r²SCAN+U predicts that Ni$_8$Co$_3$Sn(PO$_4$)$_8$ (space group P1) has a mass per unit volume of 4.31 g/cm³ and a ΔE vs. competing phases of 35 meV atom⁻¹.

r2SCAN predicts that KAg2PS4 (space group I-42m) has a mass per unit volume of 3.79 g/cm³, a ΔE vs. competing phases of -19 meV atom⁻¹ and a crystal binding energy relative to isolated atoms of 3.32 eV per atom.

Measurements on CaNb2O6 (Pbcn) find a density of 4.76 g/cm³ (from XRD lattice parameters). r2SCAN predicts that calcium metaniobate (space group Pnma) has a mass per unit volume of 4.78 g/cm³, a ΔE vs. competing phases of -31 meV atom⁻¹ and a crystal binding energy relative to isolated atoms of 6.68 eV per atom.

r2SCAN predicts that bismuth antimonate (space group I4$_1$/a) has a mass per unit volume of 8.02 g/cm³, a ΔE vs. competing phases of 128 meV atom⁻¹ and a crystal binding energy relative to isolated atoms of 4.09 eV per atom.

When Na2CO3 (C2/m) is measured, the cohesive energy is 2809.5 kJ/mol (298 K). When Na2CO3 (monoclinic, C2/m) is measured, the density is 2.532 g/cm³. r²SCAN+rVV10 gives sodium carbonate (space group P6$_3$/mmc) a mass per unit volume of 2.50 g/cm³, a ΔE vs. competing phases of 33 meV atom⁻¹ and a crystal binding energy relative to isolated atoms of 4.96 eV per atom.

Experimentally, Cu2SiS3 (Cmc21) has a density of 3.81 g/cm³ (high-temperature form). r2SCAN predicts that Cu$_2$SiS$_3$ (space group Cmc2$_1$) has a mass per unit volume of 3.99 g/cm³, a ΔE vs. competing phases of 8 meV atom⁻¹ and a crystal binding energy relative to isolated atoms of 4.09 eV per atom.

r2SCAN predicts that Tb$_4$Pt$_3$Cu intermetallic (space group Pm) has a mass per unit volume of 12.13 g/cm³, a ΔE vs. competing phases of -3 meV atom⁻¹ and a D(E$_F$) of 0.56 per eV per atom.

r²SCAN0 predicts that gallium rhodium titanium fluoride (Ga$_7$Rh$_8$TiF$_{48}$) (space group R$\bar{3}$) has a mass per unit volume of 5.06 g/cm³ and a ΔE vs. competing phases of 16 meV atom⁻¹.

r2SCAN predicts that Ho$_5$Tl$_4$ intermetallic (space group P6$_3$/mcm) has a mass per unit volume of 11.16 g/cm³, a ΔE vs. competing phases of 8 meV atom⁻¹ and a D(E$_F$) of 0.64 per eV per atom.

r2SCAN gives yttrium gallium selenide (Y$_5$GaSe$_4$) (space group I4/m) a mass per unit volume of 5.64 g/cm³, a ΔE vs. competing phases of -8 meV atom⁻¹, a crystal binding energy relative to isolated atoms of 5.19 eV per atom and a D(E$_F$) of 0.30 per eV per atom.

r2SCAN gives Y$_2$Fe$_2$Ni$_{15}$ intermetallic (space group R$\bar{3}$m) a mass per unit volume of 8.25 g/cm³, a ΔE vs. competing phases of 40 meV atom⁻¹, a crystal binding energy relative to isolated atoms of 4.79 eV per atom and a D(E$_F$) of 0.91 per eV per atom.

r2SCAN predicts that FeZn intermetallic (space group Pm$\bar{3}$m) (no spin) has a mass per unit volume of 8.73 g/cm³, a crystal binding energy relative to isolated atoms of 2.42 eV per atom and a D(E$_F$) of 3.086 per eV per atom.

HSEsol gives Y7In8VTe16 (space group R-3m) a mass per unit volume of 5.93 g/cm³ and a ΔE vs. competing phases of 46 meV atom⁻¹.

r2SCAN predicts that yttrium tin selenide (Y$_5$SnSe$_5$) (space group C2/m) has a mass per unit volume of 5.28 g/cm³, a ΔE vs. competing phases of 2 meV atom⁻¹, a crystal binding energy relative to isolated atoms of 5.24 eV per atom and a D(E$_F$) of 0.20 per eV per atom.

r²SCAN+rVV10 predicts that SbSiTe3 (space group No. 148) has a mass per unit volume of 5.46 g/cm³, a ΔE vs. competing phases of -25 meV atom⁻¹ and a crystal binding energy relative to isolated atoms of 3.16 eV per atom.

r²SCAN+rVV10 gives zirconium indium antimonide (ZrIn$_{31}$Sb$_{32}$) (space group P$\bar{4}$3m) a mass per unit volume of 5.64 g/cm³, a ΔE vs. competing phases of 31 meV atom⁻¹, a crystal binding energy relative to isolated atoms of 2.96 eV per atom and a D(E$_F$) of 0.01 per eV per atom.